Computed values

An O atom (bonded to 1 In and 2 Ga; 2.53 Å from the defect) at interstitial H (charge -1; as H on metal; nearest metals In at 1.9 Å, In at 2.0 Å, Ga at 3.0 Å, Ga at 3.2 Å and In at 3.4 Å) in amorphous phase of In-Ga-Zn-O with 2:3:1 cation stoichiometry was studied in DFT-r2SCAN (remark: such values missed their lab check; a learned potential made the glass; the structure isn't a minimum in HSE06; usually not the lowest form at this charge; the sign means little, as η is near 1), where its ¹⁷O quadrupolar coupling constant C_Q equals 4.33 MHz and its electric field gradient asymmetry parameter equals 0.95.

A tin substitutional on aluminum (SnAl) in ordered AlSb0.125As0.875 (space group F-43m, cubic) (ordered-alloy host, Wyckoff position 16e, coordinated by 4 As atoms (mean bond length 2.48 Å)) was studied in DFT-r2SCAN, where its N_unpaired (q = +1) equals 0.0 and its N_unpaired (q = 0) equals 1.

An O atom (bonded to 3 In and 1 Ga; 2.49 Å from the defect) at an O vacancy (charge 0; the missing O was bonded to 2 In and 1 Ga; nearest metals In at 1.5 Å, In at 2.0 Å, Ga at 2.1 Å, Ga at 3.2 Å and Zn at 3.4 Å) in amorphous phase of In-Ga-Zn-O with 2:1:2 cation stoichiometry was studied in DFT-r2SCAN (remark: not checked against measurements; a learned potential made the glass; with the core hole its sign may differ), where its O 1s BE shift (initial state only) vs. mean O BE of the defect-free film equals 0.06 eV and its initial-state ΔBE(O 1s) vs. the same atom without the defect equals 0.38 eV.

A tungsten substitutional on hafnium paired with an aluminum substitutional on hafnium (WHf–AlHf) in baddeleyite-type hafnium oxide (charge -2, spin 3/2, about C1 symmetry, nucleus: Hf with 7 O at 1.99 to 2.29 Å, 3.83 Å from the atom with the most spin) was studied in PBEsol on HSE06 geometries (remark: hardly checked against measurements for such a metal; the isotropic part lacks core polarization), where its isotropic hyperfine coupling constant of ¹⁷⁷Hf equals 6.92 MHz and its axial part (A∥ − A_iso)/2 of the ¹⁷⁷Hf hyperfine tensor equals -0.53 MHz.